Calculated properties

La4Y2O9 in C2/m / r²SCAN / density 6.10 g/cm^3 / energy relative to competing phases 20 meV atom⁻¹ / cohesion energy 7.03 eV/atom
Li3Zr2Ir4Te12 in P-3m1 / r²SCAN+D4 / density 8.13 g/cm^3 / energy relative to competing phases 48 meV atom⁻¹ / Fermi-level density of states 0.37 per eV per atom
Ir2Zn2Sb in Pcca / r²SCAN / density 12.92 g/cm^3 / energy relative to competing phases 181 meV atom⁻¹ / cohesion energy 4.06 eV/atom / Fermi-level density of states 0.35 per eV per atom
Lu5Pd2Cu in I4/mcm / r²SCAN / density 10.45 g/cm^3 / energy relative to competing phases 52 meV atom⁻¹ / cohesion energy 4.71 eV/atom / Fermi-level density of states 0.79 per eV per atom
Zn2GaSbN4 in Pna2_1 / r²SCAN+rVV10 / density 6.37 g/cm^3 / energy relative to competing phases 3 meV atom⁻¹ / cohesion energy 3.77 eV/atom
TiMo7N12 in Cm / GGA-PBEsol / density 6.85 g/cm^3 / energy relative to competing phases 94 meV atom⁻¹ / Fermi-level density of states 0.20 per eV per atom
TiAlSi in P4/nmm / r²SCAN / density 3.55 g/cm^3 / energy relative to competing phases 118 meV atom⁻¹ / cohesion energy 4.76 eV/atom / Fermi-level density of states 0.47 per eV per atom
ScMoO3 in R3c / r²SCAN+U / density 5.27 g/cm^3 / energy relative to competing phases 28 meV atom⁻¹
Ba15V32Sb2O83(SeO3)15 in P1 / r²SCAN / density 4.37 g/cm^3 / energy relative to competing phases 13 meV atom⁻¹ / cohesion energy 5.35 eV/atom
BaGdFe3B3F in P4/nmm / r²SCAN / density 6.74 g/cm^3 / energy relative to competing phases 137 meV atom⁻¹ / cohesion energy 5.23 eV/atom / Fermi-level density of states 0.37 per eV per atom
Ag7NiAl7SiTe16 in P2 / HSEsol / density 5.41 g/cm^3 / energy relative to competing phases 53 meV atom⁻¹
GeSbO3(AsO4) in P-1 / r²SCAN+rVV10 / density 4.49 g/cm^3 / energy relative to competing phases 44 meV atom⁻¹ / cohesion energy 4.52 eV/atom